DFT results

Crystal & Case & Method & Remark & Thermodynamic charge-state transition energy (+1/0) measured from the valence band top of 4H-SiC [eV] \\
\hline
P≡C3 in place of •Si≡C3 near the {0001} 4H-SiC–SiO$_{2}$ interface & depth 0.8 Å in the 4H-SiC, SiO$_{2}$ on Si-face (0001), interface 1 & hybrid DFT (HSE06) & one site in one model; this method missed its lab check & 0.85 \\